{"formula": "monoclinic HfTiRuPtSb2", "sg": "#9", "xc": "HSE06", "average distance from Ti to its 10 nearest neighbors [Å]": 2.927, "average distance from Hf to its 10 nearest neighbors [Å]": 2.950}